## V3Rh3Pt2 in Pmmm
r2SCAN meta-GGA results
states at Fermi level with spin-orbit coupling: 0.78 per eV per atom
cohesive energy with spin-orbit coupling: 5.51 eV/atom

## Sc12Cu5Bi in Immm
r2SCAN meta-GGA results
states at Fermi level with spin-orbit coupling: 0.70 per eV per atom

## HfMnPt2 in P4/mmm
r2SCAN meta-GGA results
states at Fermi level with spin-orbit coupling: 0.44 per eV per atom
cohesive energy with spin-orbit coupling: 5.79 eV/atom

## CuPt3O6 in Cmmm
r2SCAN meta-GGA results
states at Fermi level with spin-orbit coupling: 0.16 per eV per atom
cohesive energy with spin-orbit coupling: 4.30 eV/atom

## HfTi2Al2 in P4/mbm
r2SCAN meta-GGA results
states at Fermi level with spin-orbit coupling: 0.59 per eV per atom
cohesive energy with spin-orbit coupling: 4.86 eV/atom

## LaPtH5 in C2/c
r2SCAN meta-GGA results
states at Fermi level with spin-orbit coupling: 0.08 per eV per atom
cohesive energy with spin-orbit coupling: 3.51 eV/atom

## NaIr4P12 in Im-3
r2SCAN meta-GGA results
states at Fermi level with spin-orbit coupling: 0.45 per eV per atom
cohesive energy with spin-orbit coupling: 4.66 eV/atom

## PdAu5Zn4 in P4/mmm
r2SCAN meta-GGA results
states at Fermi level with spin-orbit coupling: 0.28 per eV per atom

## Sr3Pt8Ga in R3m
r2SCAN meta-GGA results
states at Fermi level with spin-orbit coupling: 0.38 per eV per atom

## MgZnSn2 in P4/mmm
r2SCAN meta-GGA results
states at Fermi level with spin-orbit coupling: 0.38 per eV per atom

## FrKTe4 in P4/mmm
r2SCAN+rVV10 results
states at Fermi level with spin-orbit coupling: 0.28 per eV per atom

## Hf3NbFe4 in P4/mmm
r2SCAN meta-GGA results
states at Fermi level with spin-orbit coupling: 0.48 per eV per atom
cohesive energy with spin-orbit coupling: 5.45 eV/atom

## IrBe5 in F-43m
r2SCAN meta-GGA results
states at Fermi level with spin-orbit coupling: 0.31 per eV per atom
cohesive energy with spin-orbit coupling: 4.66 eV/atom

## YbPt2Si2 in I4/mmm
r2SCAN meta-GGA results
states at Fermi level with spin-orbit coupling: 1.20 per eV per atom

## V3Ni2Ir3 in Immm
r2SCAN meta-GGA results
states at Fermi level with spin-orbit coupling: 0.87 per eV per atom
cohesive energy with spin-orbit coupling: 5.67 eV/atom

## PaNp2O6 in Immm
r2SCAN meta-GGA results
states at Fermi level with spin-orbit coupling: 0.40 per eV per atom

## Sc2Pt2Zn15 in R-3m
r2SCAN meta-GGA results
states at Fermi level with spin-orbit coupling: 0.41 per eV per atom
cohesive energy with spin-orbit coupling: 2.45 eV/atom

## Y2AuP2O in C2/m
r2SCAN meta-GGA results
states at Fermi level with spin-orbit coupling: 0.05 per eV per atom

## K3Ag2HgF9 in C2/m
r2SCAN meta-GGA results
states at Fermi level with spin-orbit coupling: 0.09 per eV per atom

## La2Pt2Te in P4/mbm
r2SCAN+rVV10 results
states at Fermi level with spin-orbit coupling: 0.31 per eV per atom

## LaAuAl4 in Cmcm
r2SCAN meta-GGA results
states at Fermi level with spin-orbit coupling: 0.26 per eV per atom

## La3Cu3Au in Imm2
r2SCAN meta-GGA results
states at Fermi level with spin-orbit coupling: 0.74 per eV per atom

## Y3HfNi8 in R3m
r2SCAN meta-GGA results
states at Fermi level with spin-orbit coupling: 0.57 per eV per atom
cohesive energy with spin-orbit coupling: 4.93 eV/atom

## La2PtSi2 in C2/m
r2SCAN meta-GGA results
states at Fermi level with spin-orbit coupling: 0.44 per eV per atom
cohesive energy with spin-orbit coupling: 5.49 eV/atom